Computed values

formula & system & theory & remark & isotropic ¹⁷⁷Hf hyperfine coupling a [MHz] & axial ¹⁷⁷Hf hyperfine coupling b (A∥ = a + 2b) [MHz] \\
\hline
monoclinic hafnium oxide & $\mathrm{W_{Hf}}$ defect, charge +1, spin 1/2, about C1 symmetry, nucleus: Hf with 7 O at 2.03 to 2.23 Å, 3.92 Å from the atom with the most spin & r2SCAN on HSE06 geometries & hardly checked against measurements for such a metal; the isotropic part lacks core polarization & 6.26 & 0.36 \\